Calculated properties

a mean-field microkinetic model on RPBE//rev-vdW-DF2 (worse than guessing on published processes) run on thermal ALD of Rh on Rh(211) from [RhCl(PF3)2]2, then NH3, doses: 10 Pa for 2 s then 100 Pa for 10 s, with 5 s purges (remark: this model missed its lab check; every site acts as a step edge in the model; self-limited growth) finished: net growth per cycle (GPC) of Rh at 200 °C = 3.0 atoms/nm², net growth per cycle (GPC) of Rh at 300 °C = 8.6 atoms/nm²
rev-vdW-DF2 run on decomposition of surface-bound H₂ to 2 surface-bound hydrogen atoms on the Mo(321) facet (remark: not checked against measurements) finished: energy change of the surface reaction, each species adsorbed on its own = -1.09 eV
ωB97M-V//PBE0-D3(BJ) run on gas-phase reaction Si(NHiPr)(NMe2)3 → SiH(NMe2)3 + HN=CMe2 (remark: not checked against measurements) finished: one-step enthalpic barrier at 298 K = 304.6 kJ mol⁻¹, single-step barrier height in Gibbs free energy at 298 K and 1 bar = 309 kJ mol⁻¹, single-step barrier height in Gibbs free energy at 500 K and 1 bar = 311 kJ mol⁻¹, single-step barrier height in Gibbs free energy at 700 K and 1 bar = 314 kJ mol⁻¹
r2SCAN+rVV10 on rev-vdW-DF2 geometries run on bare Cu(100), ordered monolayer of the carboxylic acid C13H26O2 (R-COOH → RCOO* + ½ H2, R = dodecyl), 5.26 molecules per nm², 2 per cell (remark: not checked against measurements) finished: ΔE_rxn per molecule (vs uncoated surface + gas, negative if favourable) = -2.16 eV, work function of the bare surface = 4.66 eV
transition-state theory on ωB97M(2)//PBE0-D3(BJ) run on gas-phase reaction SeH(SMe) → Se + MeSH (remark: not checked against measurements; the saddle lies below the separated products; the products need a change of spin) finished: log10[k∞(200 °C)/s⁻¹] = -4.5, log10[k∞(300 °C)/s⁻¹] = -1.0, log10[k∞(400 °C)/s⁻¹] = 1.4
r2SCAN run on non-crystalline In-Zn oxide of metal composition In:Zn = 1:5, O atom (bonded to 1 In and 2 Zn; 1.63 Å from the defect) at interstitial H (charge -1; as a hydroxyl; nearest metals Zn at 2.4 Å, Zn at 2.5 Å, In at 2.6 Å, Zn at 2.7 Å and In at 2.9 Å) (remark: such values missed their lab check; a learned potential made the glass; it may ionize in a larger cell; metals trap two of the electrons, and in HSE06 such forms are almost never as stable as charge +1) finished: ¹⁷O quadrupole coupling C_Q (eQV_zz/h) = 3.94 MHz, quadrupolar asymmetry parameter η_Q = 0.52
LAK on r2SCAN geometries run on amorphous InGaZnO₄ with a low mass density of 5.24 g cm⁻³, O atom (bonded to 3 In; 3.98 Å from the defect) at interstitial H (charge -1; as H on metal; nearest metals Ga at 1.6 Å, In at 2.7 Å, Ga at 2.7 Å, Ga at 2.9 Å and Zn at 2.9 Å) (remark: such values missed their lab check; a learned potential made the glass; usually not the lowest form at this charge) finished: ¹⁷O quadrupole coupling C_Q (eQV_zz/h) = 4.59 MHz
optB86b-vdW on r2SCAN geometries run on trigonal ditungsten carbide (space group P3̄1m), Ru diffusing by the vacancy mechanism, W sublattice, paired with V_W, rich limits at the elemental references or the onset of spontaneous vacancy formation, other compounds not considered (remark: the same calculation in r2SCAN missed its lab check; diffusion in real samples may be far faster) finished: activation energy for diffusion including vacancy formation in the tungsten-rich limit = 4.22 eV, activation energy for diffusion including vacancy formation in the carbon-rich limit = 4.14 eV
r2SCAN+rVV10//rev-vdW-DF2 run on the reaction Mo(NH3)F2* → Mo(NH2)F2* + H* on Mo/N-terminated β-Mo2N(001) (remark: the same calculation in rev-vdW-DF2 missed its lab check; may include the slab's own magnetism) finished: activation energy from the adsorbed reactant = 0.85 eV
transition-state theory on HSE06-D3(BJ)//r2SCAN+rVV10 run on amorphous Al₂O₃ with 7.2 OH/nm², reaction O-H* + HfCp2Me2 → O-Hf(C5H5)2Me* + CH4 (HfCp2Me2 = bis(cyclopentadienyl)dimethylhafnium), 10 Pa gas pressure, 1.11 nm² cell (remark: r2SCAN+rVV10 missed its lab check on sticking probabilities; one patch of a glass that a learned potential made; the slab has a lower form) finished: log10 k_r (reverse reaction, k_r in s⁻¹) at 250 °C = -8.1, log10 of the reactive sticking coefficient at 250 °C = -0.1
HSE06-D3(BJ)//r2SCAN+rVV10 run on NiCl2(10-14), reaction Ni* + N2H4(g) → Ni(N2H4)* at a top Ni atom (originally bonded to 5 Cl), 1.44 nm² cell (remark: not checked against measurements) finished: ligand-uptake reaction energy = -1.28 eV
harmonic transition-state theory on optB88-vdW//rev-vdW-DF2 run on the reaction Ni(CH3NC(CH3)NCH2)(Me-amd)* → Ni(Me-amd)* + CH3NC(CH3)NCH2* on Ni-terminated δ-Ni2Si(100) (axes b < a < c), Me-amd: N,N'-dimethylacetamidinate (remark: the same calculation in rev-vdW-DF2 missed its lab check on barriers) finished: 200 °C forward rate constant, log10(k/s⁻¹) = 10.5, 300 °C forward rate constant, log10(k/s⁻¹) = 11.0, 400 °C forward rate constant, log10(k/s⁻¹) = 11.4, log10 of the reverse rate constant in s⁻¹ at 300 °C, per site at unit coverages = 8.6
PBEsol + transition-state theory with r2SCAN vibrations run on hexagonal Al₃Y (space group P6₃/mmc), 0.2 at.% Y-rich (remark: the same calculation in r2SCAN missed its lab check on diffusion in compounds; a lower path may exist) finished: Arrhenius activation energy of the c-axis mass-transport diffusion coefficient of complete formula units (not a tracer coefficient) at 300 °C = 1.79 eV, log10[D_f.u. (cm² s⁻¹)] for net mass transport, not tracer diffusion, at 100 °C, ∥ c = -26.7, log10[D_f.u. (cm² s⁻¹)] for net mass transport, not tracer diffusion, at 300 °C, ∥ c = -18.2, log10[D_f.u. (cm² s⁻¹)] for net mass transport, not tracer diffusion, at 400 °C, ∥ c = -15.9
r2SCAN+rVV10 run on a-C:H with 36 at.% H (modeled as C₉₆H₅₄), one Xe atom, site of lowest insertion energy in one supercell, nearest atom of the unperturbed glass 2.79 Å from its center, tightest contact Xe–H 2.85 Å, thermal motion neglected (remark: the glass is a bond-switching model) finished: xenon partial charge from Bader analysis = 0.03 e, max. glass-atom displacement = 0.23 Å, glass strain energy = 0.02 eV
HISS run on monoclinic hafnium oxide, Cr atom occupying a Hf lattice site (Cr_Hf), total spin moment of 3 μB in the -1 charge state and 4 μB in the -2 charge state (remark: such values missed their lab check) finished: vertical emission energy for radiative electron capture at charge state -1 = 0.05 eV, vertical photoionization energy for electron emission from charge state -2 = 3.76 eV
PBEsol run on cubic cobalt aluminide (space group Pm3̄m), free-standing (100) slab, 1.84 nm thick,, atomic layers: 13, termination: Al on both faces finished: maximum atomic magnetic moment = 0.51 μ_B, lowest signed atom-resolved magnetic moment (positive along the largest moment) = 0.00 μ_B, summed site magnetic moments Σm_i per 13-atom cell = 1.42 μ_B
scalar-relativistic CCSD(T) run on Ti–V pair (neutral atoms, isolated), lowest-lying state found, measured from the free-atom dissociation limit (remark: not checked against measurements; less sure, as one determinant describes the pair poorly) finished: energy relative to the separated atoms at R = 1.5 Å = 1.198 eV, energy relative to the separated atoms at R = 1.6 Å = -0.247 eV, energy relative to the separated atoms at R = 1.8 Å = -1.391 eV
HSE06 on r2SCAN geometries run on a-Ga₂O₃, H atom (neighbours Ga at 1.58 Å (which has 2 O); nearest O at 2.26 and 2.66 Å) at an O vacancy holding one H (charge 0; as H on metal; the missing O was bonded to 2 Ga; nearest metals Ga at 1.2 Å, Ga at 2.2 Å, Ga at 3.2 Å, Ga at 3.5 Å and Ga at 3.5 Å) (remark: a learned potential made the glass; this form is never the stable one in HSE06) finished: s-orbital spin population in the atom's PAW sphere = 0.073 electrons
LAK on r2SCAN geometries run on amorphous In-Ga oxide (In:Ga = 3:1), H atom (neighbours In at 1.88 Å (which has 5 O), In at 2.16 Å (5 O), In at 2.44 Å (5 O); nearest O at 2.55 and 2.58 Å) at an O vacancy holding one H (charge +1; as H on metal; the missing O was bonded to 4 In; nearest metals In at 2.0 Å, In at 2.4 Å, In at 2.5 Å, In at 2.6 Å and In at 3.2 Å) (remark: such values missed their lab check, which had only other elements; a learned potential made the glass; the sign means little, as η is near 1) finished: C_Q(²H) = -0.027 MHz, quadrupolar asymmetry parameter η_Q = 0.92
PBEsol on HSE06 geometries run on beta-silicon carbide, silicon–carbon divacancy (V_Si–V_C), 3C polytype, charge -1, spin 1/2, about Cs symmetry, nucleus: Si with 4 C at 1.83 to 1.91 Å, 1.83 Å from the atom with the most spin finished: integrated spin magnetization in the atom's Voronoi volume = 0.009 electrons
B2GP-PLYP-D3(BJ)//ωB97X-D3(BJ) run on gas-phase dissociative ionization e⁻ + SiHEt3 → SiHEt2⁺ + C2H5 + 2 e⁻ (remark: not checked against measurements) finished: thermodynamic energy threshold E_thr at 0 K = 10.13 eV
TASK run on an O vacancy near the interface of amorphous HfO2 on amorphous InGaZn4O7, 1.8 Å into the amorphous HfO2 from interface 2, at a site bonded to 3 Hf (remark: one site in one model; shallow levels aren't counted; the defect moves or rebonds away from this site; a lower structure may be missing) finished: lowest-formation-energy charge state across the whole amorphous InGaZn₄O₇ band gap = 2 e
r2SCAN+rVV10 run on one Ru atom on suspended single-layer 1H-WSe₂ with a vacancy cluster of one W plus three nearest-neighbour Se atoms, cut from the top face, where the adatom comes to rest from above, 2D periodic sheet model with 77 atoms finished: HOMO energy relative to the vacuum level on the atom's side = -5.18 eV, bottom empty electronic level, measured from the vacuum level on the side where the atom sits = -4.72 eV
HISS run on a Si dangling bond (backed by three O) near the interface of SiO2 on Si(001) under 1.5% biaxial tension, 3.6 Å into the amorphous SiO2 from interface 2, total charge 0, reaction: Si• + H2 → Si-H + H (remark: one path at one site in one model; the same calculation in HSE06 missed its lab check) finished: formation energy of the initial state from the neutral dangling bond and gas-phase H₂ = 0.01 eV, E_TS − E(DB⁰) − E(H₂, gas) = 0.48 eV, ΔE_FS vs. DB⁰ + H₂(g) = 0.25 eV, reaction energy from isolated reactants to isolated products = 0.23 eV
scalar-relativistic PBE0 run on In–Sb pair (neutral atoms, isolated), lowest-lying state found, measured from the free-atom dissociation limit (remark: not checked against measurements) finished: energy relative to the separated atoms at R = 0.8 Å = 707.9 eV, energy relative to the separated atoms at R = 0.9 Å = 452.7 eV, energy relative to the separated atoms at R = 1 Å = 287.9 eV, energy relative to the separated atoms at R = 1.1 Å = 182.6 eV, energy relative to the separated atoms at R = 1.2 Å = 116.5 eV, energy relative to the separated atoms at R = 1.3 Å = 75.01 eV
ωB97M-V/SMD//B3LYP-D4 with no outer waters run on Cu(C₅H₇O₂)(OH)⁻ (aq), T-shaped, singlet, ligand bound by 2 carbonyl O; ligand, in any protonation state: acetylacetonate finished: lowest Wiberg bond order from Cu to the ligand's carbonyl O = 0.06, highest Wiberg bond order from Cu to the ligand's carbonyl O = 0.20, Wiberg bond order of the Cu–hydroxide bond = 0.28
transition-state theory on r2SCAN+rVV10 run on Ru (0001), bare, reaction [C4H9S]* + AlMe2(OiPr) → Me* + [C4H9S]AlMe(OiPr)* (AlMe2(OiPr) = isopropoxodimethylaluminium) at a full inhibitor layer of butanethiol (bound by BuSH → C4H9S* + ½ H2; 5.7 per nm²), less one molecule per cell,, 10 Pa gas pressure, 1.57 nm² cell (remark: not checked against measurements; from a constrained structure, not a true saddle; the product can fall back, so it assumes a further step that takes 1 s; the separated products may be too high; the top may be a constrained point on the way into the layer; with estimated vibrations) finished: log10 of the net rate per site in s⁻¹ at 150 °C, ignoring competing reactions = 0.3, log10 of the net rate per site in s⁻¹ at 250 °C, ignoring competing reactions = -2.7, log10 of the net rate per site in s⁻¹ at 350 °C, ignoring competing reactions = -4.8
transition-state theory with Eckart tunneling on ωB97M-V//ωB97X-D3(BJ) run on the gas-phase protolysis Ru(C2H5)Cp(CO)2 + HCOOH → Ru(HCOO)Cp(CO)2 + C2H6 (remark: this method missed its lab check on rates; one step's saddle wasn't found in DFT) finished: log₁₀ of the second-order rate constant (cm³ molecule⁻¹ s⁻¹) in the infinite-pressure limit at 100 °C = -29.0, log₁₀ of the second-order rate constant (cm³ molecule⁻¹ s⁻¹) in the infinite-pressure limit at 200 °C = -26.0, log₁₀ of the second-order rate constant (cm³ molecule⁻¹ s⁻¹) in the infinite-pressure limit at 300 °C = -24.1, log₁₀ of the second-order rate constant (cm³ molecule⁻¹ s⁻¹) in the infinite-pressure limit at 400 °C = -22.6
RPBE//rev-vdW-DF2 run on the reaction Ti(CH2)(CH3)* → Ti(CH3)* + CH2* on Si-terminated C54-TiSi2(111) (remark: this method puts whole depositions too far uphill) finished: energy change of the surface reaction, each species adsorbed on its own = -0.10 eV
r2SCAN on RPBE geometries run on Ni (space group Fm-3m), interstitial C at the 1/2⟨110⟩ edge dislocation, Burgers vector 1/2⟨110⟩, line along ⟨112⟩, glide plane (111), one defect per 8.7 Å of line (remark: this method missed its lab check) finished: defect–dislocation binding energy, positive for attraction = 0.57 eV
r2SCAN+rVV10 run on methyl-functionalized amorphous SiO₂ (model of SiOCH) with 2.8 Si-CH₃/nm² and 1.4 OH/nm², reaction O-H* + BuCHCH2 → O-(BuCHCH2·H)* (BuCHCH2 = 1-hexene), 1.45 nm² surface unit cell (remark: this method missed its lab check on barriers; one patch of a glass that a learned potential made; the slab may have a lower form) finished: activation barrier relative to the adsorbed state = 1.85 eV, ΔE‡ relative to the separated reactants = 1.18 eV
ωB97M-V//ωB97X-D3(BJ) run on dissociative attachment process e + SnClI₂ → I + SnClI⁻ in the gas phase (remark: not checked against measurements) finished: thermodynamic energy threshold E_thr at 0 K = -0.95 eV